DFT results

| compound | space group | method | single-crystal elastic constant C33 [GPa] | single-crystal elastic constant C44 [GPa] | Poisson's ratio (Voigt–Reuss–Hill average) | longitudinal acoustic velocity (polycrystalline average) [km/s] | transverse wave speed c_T in a polycrystalline solid [km/s] | Debye characteristic temperature from elastic data [K] |
|---|---|---|---|---|---|---|---|---|
| rhombohedral potassium niobium oxide | R3m, No. 160 | r2SCAN meta-GGA | 231.5 | 34.03 | 0.338 | 6.351 | 3.141 | 446.3 |